Simulation summary

Cs2CdSiO4 in I-4 by HSE06 hybrid DFT → theoretical minimum direct energy gap 4.67 eV, theoretical band gap including spin-orbit coupling 4.55 eV, ρ 5.21 g/cm^3, energy relative to the most stable decomposition products 2 meV per atom
Mg4PoSe3 in R-3m by r2SCAN meta-GGA → theoretical minimum direct energy gap 1.03 eV